With LDA, we obtain for bilayer MoSSe along the AbA BcB → AbA CaC sliding path (bottom layer Se-Mo-S, top layer S-Mo-Se, read upward) (under a vertical pressure of 8 GPa, sites lettered from the bottom, anions in capitals) (remark: not checked against measurements) a 2D elastic constant C11 of one layer of 135.2 N/m and a 2D elastic constant C12 of one layer of 29.4 N/m.